DFT results

Within PBE+D3(BJ), Hf4TiSe10 (space group C2/m) is found to have a volume of 24 Å³/atom.

Within r2SCAN, the η2-CuAl (100) surface (thickness t = 4.0 Å) is found to have a surface energy of 1.5 J/m2.